DFT results

Formula; Symmetry; Case; Theory; Remark; Result
SnTi2Ba3O9; #65; (001) biaxial strain, ε∥ = +2%, ε⊥ = 0; rigid-ion Morse (force field); -; "E_strained − E_unstrained 11.15 meV per atom; mean biaxial stress (tension positive) 6.394 GPa"
ZrCl4; P2/c; -; DFT (PBE); doubtful; harmonic mean of the directional hole effective masses 1.797 m0